Calculated properties

* gaseous SiF(OH)2, name: fluorodihydroxosilicon: ωB97M-V without VV10//ωB97X-D3(BJ) (remark: not checked against measurements) mean static electronic polarisability 5.60 Å3
* free-electron attachment to vapor-phase GaF₃(C₂H₄) releasing one fluorine atom and leaving GaF₂(C₂H₄)⁻ as a loosely bound adduct of its fragments: PBE0-D3(BJ)//ωB97X-D3(BJ) (remark: not checked against measurements) 0 K thermochemical threshold energy 2.63 eV
* Ti_Si in an amorphous-SiO₂ stack between Ru(0001) electrodes carrying 1.1×10¹⁴ additional O per cm², 2.6 Å from the electrode's outer plane at interface 1, at a site bonded to 4 O, 10.5×10¹³ per cm²: DFT (r2SCAN) (remark: one site in one model; not checked against measurements) formation energy at the electrode's Fermi level (against hcp Ti and Si) -1.05 eV
* gaseous AsCl2⁺, singlet, cation of: arsenic dichloride: ωB97X-D3(BJ) As–Cl interatomic distance (central atom to ligand) 2.059 Å, Cl–As–Cl interatomic angle 102 degrees